Simulation summary

DFT-r2SCAN gives Ge on Al's site next to a vacancy of Al in wurtzite AlN (P63mc) (charge -2) (remark: such values missed their lab check, which had only other elements) an initial-state Al 2p binding-energy shift from the perfect crystal (mean over 2 atoms 2.7 Å from the defect's centre, the lower in value of 2 sorts there) of -1.18 eV, an initial-state Al 2p binding-energy shift from the perfect crystal (mean over 2 atoms 2.7 Å from the defect's centre, the higher in value of 2 sorts there) of -1.06 eV, an initial-state Al 2p binding-energy shift from the perfect crystal (mean over 2 atoms 3.4 Å from the defect's centre) of -1.36 eV, an initial-state Al 2p binding-energy shift from the perfect crystal (one atom 3.8 Å from the defect's centre) of -1.22 eV, an initial-state Al 2p binding-energy shift from the perfect crystal (mean over 2 atoms 4.1 Å from the defect's centre) of -1.35 eV and an initial-state Al 2p binding-energy shift from the perfect crystal (mean over 2 atoms 4.4 Å from the defect's centre) of -1.20 eV.

DFT-r2SCAN predicts that Cl on O's site next to N on O's site in alpha-Al2O3 (R-3c) (charge +2) (remark: such values missed their lab check, which had only other elements) has an initial-state Al 2p binding-energy shift from the perfect crystal (one atom 3.7 Å from the defect's centre) of 1.02 eV.

DFT-r2SCAN gives the $\mathrm{V_{La}}$–$\mathrm{H_{i}}$ complex in rhombohedral LaAlO$_3$ (defect charge of -2) (remark: such values missed their lab check, which had only other elements) an initial-state Al 2p binding-energy shift from the perfect crystal (mean over 2 atoms 2.8 Å from the defect's centre) of -0.03 eV, an initial-state La 3d binding-energy shift from the perfect crystal (one atom 3.3 Å from the defect's centre) of -0.22 eV and an initial-state Al 2p binding-energy shift from the perfect crystal (one atom 3.8 Å from the defect's centre) of -0.24 eV.